r²SCAN+rVV10 run on alpha-AlF₆Li₃ (remark: without LO-TO splitting) finished: highest zone-center phonon frequency = 700 cm-1
r²SCAN+rVV10 run on Bi₂Pb₃Se₆ [#166] (remark: without LO-TO splitting) finished: highest zone-center phonon frequency = 171 cm-1
r2SCAN run on LiS₂Y [#166] (remark: without LO-TO splitting) finished: highest zone-center phonon frequency = 312 cm-1
r2SCAN run on ordered Na₀.₅Li₀.₅CuO₂ [#2] (remark: without LO-TO splitting) finished: highest zone-center phonon frequency = 678 cm-1
r²SCAN+rVV10 run on As₂Mg₂Sr [#164] (remark: without LO-TO splitting) finished: highest zone-center phonon frequency = 276 cm-1
r²SCAN+rVV10 run on LiMgAs [F-43m] (remark: without LO-TO splitting) finished: highest zone-center phonon frequency = 331 cm-1
r2SCAN run on K2CrO4 [Pnma] (remark: without LO-TO splitting) finished: highest zone-center phonon frequency = 976 cm-1
r2SCAN run on CMgN₂ [#194] (remark: without LO-TO splitting) finished: highest zone-center phonon frequency = 2286 cm-1